Calculated properties

otherwise clean Si(001)-2×1, strained by −3.0% in its plane, reaction SiH2* → SiH* + H* (decomposition of an adsorbed fragment; the group's H moves to a surface Si atom that is bonded to its site) bridging neighbouring atoms of two dimers in one row (Si and Si), 2.22 nm² cell
functional: RPBE//r2SCAN+rVV10
remark: r2SCAN+rVV10 missed its lab check on barriers; a spin crossing wasn't calculated; a state with two lone dangling bonds may have a lower, spin-polarized form
Ea: 0.78 eV

α-cristobalite SiO₂(101) with single silanols (one OH per surface Si) at 4.9 per nm², reaction O-WF5* + AlEt3 → O-WEtF4* + AlEt2F (ligand swap with a co-reactant; following O-H* + WF6 → O-WF5* + HF; the grafted W is bonded to one O of the surface), A = 1.63 nm² per surface cell
functional: rev-vdW-DF2//r2SCAN+rVV10
remark: not checked against measurements; the saddle covers only part of the step
energy barrier measured from the adsorbed state: 0.50 eV
transition-state energy relative to the separated reactants: -0.59 eV
energy barrier of the reverse surface reaction, from adsorbed products: 1.20 eV
overall activation energy, largest rise from any state to a later one, with desorption included: 1.33 eV